Calculated properties

Ca2Ga2O5 [Ima2], substitutional Cu impurity at the Ga site (Cu_Ga) (6-fold site), 1 in 8; r2SCAN+SOC; substitutional energy: 3.86 eV
Hf2InN [R-3m], As substituting for N, 1 in 7; HSE06; substitutional energy: 3.29 eV
ScVO4 (scandium vanadate) [C2/c], substitutional Ir impurity at the vanadium site (Ir_V), 1 in 4; HSE06 (remark: doubtful: it includes the strain energy of another functional's geometry); substitutional energy: 7.77 eV
Ca4IrO6 [R-3c], substitutional Ag impurity at the Ir site (Ag_Ir), 1 in 4; r2SCAN+rVV10 (remark: doubtful: the cell isn't fully relaxed); substitutional energy: 2.94 eV